{"formula": "SF6 adsorbed on bare NiSi(010), in the setting Pnma, whose b is the shortest axis", "case": "coverage 0.89 per nm², intact", "xc": "r2SCAN+rVV10", "remark": "the thin slab distorts; the surface is metastable, as it has a lower form; at best metastable, as a reacted form is lower in r2SCAN+rVV10", "shortest nonbonded distance from adsorbate F to surface Ni [Å]": 2.95, "largest change in S-F bond length on adsorption [Å]": 0.007}